DFT results

| formula | space group | system | functional | remark | enthalpy relative to the R3̄c phase [meV atom⁻¹] |
|---|---|---|---|---|---|
| orthorhombic FeLaO₃ | Imma | at 3 gigapascals | DFT (LDA) | doubtful: it includes the strain energy of another functional's geometry | 0.100 |
| Sc2O3 | R3m | at 4 GPa | rigid-ion Morse (force field) | - | 171.7 |
| YAlO3 | Imma | at 2 GPa | PET-OMat-S (machine-learned potential) | - | -1.75 |
| orthorhombic LuLaO₃ | - | at 4 gigapascals | DFT-PBE | doubtful: it includes the strain energy of another functional's geometry | -47.94 |